Calculated properties

- pristine Mo(110), surface Mo atom (bonded to H and 10 Mo, and to Si of the adsorbate; level with the adsorbate-free surface's top heavy atom; one of 3 alike) beside the adsorbed product of the step SiH2* → SiH* + H* (earlier: SiH4 dissociates at its bond to H, then the fragment gives H to the face), coverage = 0.89/nm2: r2SCAN ΔSCF on r2SCAN+rVV10 geometries (remark: its lab check passed, but had no case like this; the product may have lower forms) binding energy Eb of the molybdenum 3d5/2 level with respect to the Fermi energy after calibration to one experimental line 227.69 eV, Mo 3d5/2 CLS relative to the substrate component -0.20 eV, initial-state part of BE(Mo 3d5/2) − BE(substrate Mo 3d5/2) -0.16 eV, final-state term of ΔEB(Mo 3d5/2) relative to the substrate peak -0.04 eV